Calculated properties

When the reaction GeH3SiH3(g) → GeH3* + SiH3* (dissociative adsorption) at the two atoms of one dimer (bare Ge and bare Ge) on Ge(001)-(2×1):H surface, apart from the reacting sites (2.56 nm² surface cell) is calculated with r²SCAN+rVV10 (remark: not checked against measurements), the adsorption energy before reaction (negative if bound) is -0.54 eV and the reaction energy (from the separated reactants to the product) is -2.13 eV.
When an O atom (bonded to 3 In; to 3 In and 1 Ga without the defect; 2.92 Å from the defect) at interstitial H (charge -1; as a hydroxyl; nearest metals Ga at 2.5 Å, In at 2.7 Å, In at 2.8 Å, In at 3.0 Å and In at 3.1 Å) in amorphous In-Ga oxide (In:Ga = 2:1) is calculated with r2SCAN meta-GGA (remark: such values missed their lab check; a learned potential made the glass; it may ionize in a larger cell; metals trap two of the electrons, and in HSE06 such forms are almost never as stable as charge +1; includes a lasting rearrangement of the glass), the quadrupole coupling C_Q of ¹⁷O is 3.96 MHz and the field-gradient asymmetry η is 0.57.
When the reaction Zn-O + H2O → Zn-OH + H-O of one molecule with one Zn-O bond in amorphous ZnSnO3 (at one 1.99 Å bond picked as typical, with the attacked Zn bonded to 4 O, and the leaving O to 4 Zn at angles of 90°, 109° and 113° to the bond) is calculated with r²SCAN+rVV10 (remark: not checked against measurements; a learned potential made the glass; other bonds change too; the search is unsure in glasses with a metal; the energy may include a settling of the glass), the energy of the molecule beside the bond before it reacts (relative to the free gas and the empty glass) is -0.38 eV.
When the oxygen monovacancy in the near-interface region of nitrogen-incorporated SiO2 on the 4H-SiC polar faces (2.1 Å into the amorphous SiO2 from interface 1, the Si face, (0001), of 4H-SiC against nitrided SiO2, total charge 0, reaction: Si-Si + H2O → Si-OH + H-Si) is calculated with HISS + transition-state theory with a kT/h prefactor (remark: one path at one site in one model; not checked against measurements), the log10 of the zero-point-corrected forward rate per second (at 125 °C) is 3.3, the log10 of the zero-point-corrected forward rate per second (at 400 °C) is 7.5, the log10 of the zero-point-corrected reverse rate per second (at 125 °C) is -23.9 and the log10 of the zero-point-corrected reverse rate per second (at 400 °C) is -8.6.
When the P_Ge-B_Ge complex in zinc-blende Si0.5Ge0.5 (an ordered alloy, charge 0, Cs symmetry, local vibrational mode: the 3rd highest of 10) is calculated with r2SCAN meta-GGA, the share of the mode's kinetic energy (on the defect's B) is 0.81, the share of the mode's kinetic energy (on a Si 2.12 Å from the defect's B) is 0.11, the share of the mode's kinetic energy (on a Si 2.10 Å from the defect's B) is 0.04 and the angle of the motion from a ⟨110⟩ direction (for the defect's B) is 17 degrees.
When Zn on Al's site next to Zr on Al's site in wurtzite AlN (P63mc) (charge +1, spin 1/2, about Cs symmetry, nucleus: Al with 4 N at 1.87 to 1.90 Å, 1.9 Å from the atom with the most spin, mean of 2 alike) is calculated with HSE06 hybrid DFT (remark: the isotropic part lacks core polarization), the principal ²⁷Al hyperfine value (smallest in size) is -22.1 MHz, the principal ²⁷Al hyperfine value (middle in size) is -24.7 MHz and the principal ²⁷Al hyperfine value (largest in size) is -25.4 MHz.
We ran PBEsol (partly with r²SCAN force constants) + T-matrix and Boltzmann transport on Cu on Ga's site in zinc-blende GaSb (F-43m) (charge -2, no free-carrier scattering, 1e20 defects/cm³) (remark: the same calculation in r2SCAN missed its lab check on dopants that give free carriers; the host's gap nearly or wholly closes in this functional) and found that its lattice thermal conductivity at 300 K (with only the defect's mass change) is 29.8 W/(m K).
When splitting of adsorbed cyclo[CH(SiH3)CHCHCHCH] into adsorbed Cp and adsorbed SiH3 on the Si-terminated (110) facet of Mo5Si3 is calculated with r²SCAN+rVV10//rev-vdW-DF2 (remark: the same calculation in rev-vdW-DF2 missed its lab check; it probably has a faster way to split), the activation barrier from the adsorbed reactant is 1.21 eV and the energy of the transition state relative to the gas-phase reactant is -0.75 eV.
We ran HSE06 hybrid DFT on La on Zr's site next to interstitial H in HfZrO4 (Pc) (polar orthorhombic phase, Hf and Zr in alternate (001) planes, charge -1, spin 1/2, about C1 symmetry, nucleus: Hf with 7 O at 2.06 to 2.23 Å, 3.37 Å from the atom with the most spin) (remark: this charge is never the stable one) and found that its net spin on the atom (in its Voronoi cell) is 0.021 electrons, its net s spin on the atom (in its PAW sphere) is 0.001 electrons and its net d spin on the atom (in its PAW sphere) is 0.021 electrons.
We ran r²SCAN+rVV10 on the band of the symmetric N-H stretch of NH2 bonded to Si (4 modes per cell) on fully passivated Si(100)-2×1 with one NH2 on each dimer atom along one side of the row and one H on each along the other (cell area 1.2 nm²) (remark: not checked against measurements) and found that its infrared intensity (per cell, field normal to the surface) is 15 km/mol.
We ran PBEsol on HSE06 geometries on a Ge vacancy (charge -1; spin moment 1 μB; 7.7 Å into the Si0.75Ge0.25 from the interface; nearest its centre are Si at 1.6 Å, Ge at 2.0 Å and Si at 2.0 Å) in a stack of SiO2 on Si0.75Ge0.25(001) strained to Si (remark: atoms' shifts narrowly missed their lab check; one small model of the interface; the alloy is an ordered stand-in) and found that its initial-state Si 2p binding-energy shift caused by the defect (one atom 1.6 Å from the defect's centre) is 0.57 eV, its initial-state Ge 2p binding-energy shift caused by the defect (one atom 2.0 Å from the defect's centre) is -0.54 eV, its initial-state Si 2p binding-energy shift caused by the defect (one atom 2.0 Å from the defect's centre) is -0.27 eV, its initial-state Si 2p binding-energy shift caused by the defect (one atom 2.4 Å from the defect's centre) is -0.28 eV, its initial-state Si 2p binding-energy shift caused by the defect (one atom 3.5 Å from the defect's centre) is -0.05 eV and its initial-state Si 2p binding-energy shift caused by the defect (mean over 3 atoms 3.6 Å from the defect's centre) is -0.18 eV.
We ran HSE06 hybrid DFT on V_Ga close to the coherent Al0.5Ga0.5N/GaN(0001) heterointerface, Al0.5Ga0.5N strained to GaN (6.0 Å into the Al0.5Ga0.5N from interface 2, the N-face (000-1) of GaN against Al0.5Ga0.5N, site bonded to 4 N) (remark: one site in one model; one charge is only metastable; the defect moves or rebonds away from this site; not converged with the cell's size; this method missed its lab check) and found that its relaxation energy after the vertical transition (charge +4 to +3) is 0.77 eV and its mass-weighted displacement ΔQ between the charge states (+4/+3) is 1.8 amu^½ Å.
We ran rev-vdW-DF2 on the N in-diffusion saddle point for the Si termination of IrSi(011) (axes b < a < c, the most weakly bound atom of an adsorbed layer of 5.1 N atoms/nm² (4 per cell), with the others left on the surface, between its most stable site up to 2.15 Å deep and that 2.15 to 4.3 Å deep) (remark: the layer reconstructs the surface, and other reconstructions may be lower; a whole plane shifted sideways, so it may depend on the slab's size) and found that its largest displacement of a host atom (in the cell, from all its N atoms together) is 1.31 Å and its strain energy of the host lattice (in the cell, from all its N atoms together) is 5.72 eV.
We ran binary-encounter-Bethe (BEB) theory on G0W0 levels//ωB97X-D3(BJ) on gaseous BiF4 (name: bismuth tetrafluoride) (remark: not checked against measurements) and found that its electron energy at the peak of the ionization cross section is 106 eV.
We ran harmonic transition-state theory on r²SCAN+rVV10//rev-vdW-DF2 on the reaction H2O* → OH* + H* on Ru(0001) precovered with 1.3 DMPD per nm² (1.59 nm² cell, dmpd: 2,4-dimethylpentadienyl) (remark: the same calculation in rev-vdW-DF2 missed its lab check on clean surfaces' barriers) and found that its log10 of the forward rate constant in s⁻¹ (200 °C) is 7.0, its log10 of the forward rate constant in s⁻¹ (300 °C) is 7.9, its log10 of the forward rate constant in s⁻¹ (400 °C) is 8.6 and its log10 of the backward rate constant in s⁻¹ (300 °C, per site at unit coverages) is 3.5.
When a surface Zr atom (bonded to 6 O, and to N of the adsorbate; 0.9 Å below the adsorbate-free surface's top heavy atom; one of 2 alike) beside intact adsorbed SiH(NMe2)3 on clean m-ZrO2(-111) (adsorbed at an areal density of 0.75/nm²) is calculated with r²SCAN ΔSCF on r²SCAN+rVV10 geometries (remark: its lab check passed, but had no case like this; its calibration, in a metal, may not carry over; less sure, as electrons probably drifted into a level that the hole pulls down; less sure for a transition metal in a compound), the core-level Zr 3d5/2 binding energy (from the vacuum level of the adsorbate-free surface, calibrated to one measured line) is 186.47 eV.